Simulation summary

Formula & Space group & System & Functional & Result \\
\hline
SrCa2LaNi & P4/mmm & -2.25% biaxial strain in (100), no Poisson relaxation & GGA-PBEsol & DOS within ~0.2 eV of EF 0.790 states/eV per atom; energy relative to the unstrained structure 8.712 meV atom⁻¹; direction-averaged in-plane stress σip (positive for tension) -1.908 GPa \\
TaW & Cmmm & - & SCAN & DOS within ~0.2 eV of EF 0.679 states/eV per atom; mean Fermi velocity ⟨vF⟩ 7.101 10⁵ m/s \\